Calculated properties

U2Ta [P6/mmm] / OFR2 / density of states within about 0.2 eV of the Fermi level 1.446 states/eV per atom / mean Fermi velocity 2.226 10⁵ m/s
orthorhombic Pb₂MgZnSe₄ [Pmmm, orthorhombic], lattice fixed to that of Pb₂CdZnSe₄ / vdW-DF2 / density of states within about 0.2 eV of the Fermi level 0.305 states/eV per atom
tetragonal Rh₂CoAl₃ [P4/mmm, tetragonal] / PBEsol / density of states within about 0.2 eV of the Fermi level 0.304 states/eV per atom / spin polarisation near the Fermi level 14.33 % / largest spin moment on one atom 0.277 μB
orthorhombic Ru₃Rh [Pmm2, orthorhombic] / LDA / density of states within about 0.2 eV of the Fermi level 0.899 states/eV per atom / mean Fermi velocity 5.056 10⁵ m/s